First-principles data

VZrS4 (I-4) was studied in PBEsol, where its net magnetization equals 0.16 Bohr magnetons per atom.
NaGeP (R3m) was studied in PET-OMat-S (machine-learned potential), where its volume equals 22.2 Å3/atom.